With DFT-LDA, we obtain for a 2D slab of As (biaxially strained in plane by -1%) a mean distance to the nearest neighbour of 2.443 Å, a height between the outermost atoms of 2.402 Å, a shortest distance from As to its first shell of neighbours of 2.443 Å and a longest distance from As to its first shell of neighbours of 2.484 Å.
With MACE-MPA-0 (machine-learned potential), we obtain for SiSn (Pmma) (uniaxially strained by -2% along [010]) a lowest optical phonon at the zone centre (negative if imaginary) of 67.52 cm⁻¹.
With r²SCANh, we obtain for TaScCl₈ (P2) (+4.5% shear deformation between [010] and [100]) a calculated smallest direct gap of 3.121 eV.
With DFT (PBEsol), we obtain for Zn₂HgSe₃ (Immm) (pressurized to 5 GPa) a density of states within about 0.2 eV of the Fermi level of 0.351 states/eV per atom.
With DFT (PBEsol), we obtain for Sn₃SiGe₄ (P3m1) ((112̄0) in-plane biaxial strain of -3.6%, no out-of-plane cell relaxation) an energy relative to the unstrained cell of 33.55 meV/atom and a mean in-plane stress, positive in tension of -5.647 GPa.
With r2SCAN meta-GGA, we obtain for WSi₂ (P6₄22) (fixed CrSi₂ cell) (remark: doubtful: so small a gap may close between the k-points) a calculated band gap of 0.04 eV. When WSi2 (hexagonal, P6222) is measured, the band gap is 0.4 eV (film, resistivity vs temperature).
Calculations on SnIn₂Ag₉ (P3̄m1) with r2SCAN meta-GGA yield an energy of formation of -0.01 eV/atom.
Calculations on 2H-WSe2 (P63/mmc) (+1.2% biaxial strain in the (0001) plane) with GFN1-xTB (tight binding) yield a lowest optical phonon at the zone centre (negative if imaginary) of 22.05 cm⁻¹.